With ωB97M-V/SMD//B3LYP-D4, we obtain for the first transition state in the aqueous cleavage of the Ge-Ge bond of Ge(GeH3)(OH)2-GeH3 (a cluster model of germanium) by water (6 further explicit waters, in pure water, direct path with no adduct; at this point: Ge-O forms, Ge-Ge breaks and H transfer) a Ge-Ge Wiberg bond order (bond to the leaving group) of 0.16, an intrinsic atomic orbital charge on the central Ge of 1.28 e, an intrinsic atomic orbital charge on the leaving Ge of -0.38 e and a Ge-O Wiberg bond order (forming bond) of 0.69.
Calculations on the first intermediate in the aqueous cleavage of the Ge-Ge bond of Ge(OH)3-GeH3 (a cluster model of germanium) by water (helped by H3PO4) (3 further explicit waters, etchant at 1 mol/L, associative path; at this point: adduct) with ωB97M-V/SMD//B3LYP-D4 yield a Ge-Ge Wiberg bond order (bond to the leaving group) of 0.91, an intrinsic atomic orbital charge on the central Ge of 1.30 e and an intrinsic atomic orbital charge on the leaving Ge of 0.33 e.